DFT results

| compound | case | functional | remark | result |
|---|---|---|---|---|
| elementary step SiH(CH₃)₃* → SiH(CH₃)₂* + CH₃* on Ir(111) at an Si precoverage of 7.8 nm⁻² | surface cell area 1.03 nm² | RPBE//rev-vdW-DF2 | - | transition-state energy referenced to the vapor-phase reactant 1.65 eV; ΔΔE_TS (covered − clean, each vs. gas phase) -0.06 eV |
| the reaction Rh(CH2CHCH2)3* → Rh(CH2CHCH2)2(CH2CHCH)* + H* on Rh(211) precovered with 11.2 H per nm² | 1.78 nm² cell | RPBE//rev-vdW-DF2 | any barrier to entering the layer is left out; only an estimate, as no saddle converged | transition-state energy referenced to the vapor-phase reactant 0.81 eV |
| the reaction Ru(C6H6)(chd)* → Ru(cyclo[CCHCHCHCHCH])(chd)* + H* on Al-terminated RuAl(100) precovered with 16.1 H per nm² | 1.61 nm² cell, chd: 1,3-cyclohexadiene | RPBE//rev-vdW-DF2 | the barrier may be too high, as the path starts above the reactants' lowest state; any barrier to entering the layer is left out | transition-state energy referenced to the vapor-phase reactant 1.19 eV |
| the reaction Cu(hfac)(vtms)* → Cu(CF3C(O)CC(CF3)O)(vtms)* + H* on Al-terminated θ-CuAl2(001) precovered with 13.7 H per nm² | 1.83 nm² cell, hfac: hexafluoroacetylacetonate, vtms: vinyltrimethylsilane, SiC5H12 | r2SCAN+rVV10//rev-vdW-DF2 | the same calculation in rev-vdW-DF2 missed its lab check on clean surfaces' barriers; the barrier may be far too high, as the path may not begin at the reactant's lowest pose; the surface itself rearranges; the layer rearranges into a higher form than its reference, and a lower one may exist; may include a further rebuilding of the surface | transition-state energy referenced to the vapor-phase reactant 0.65 eV |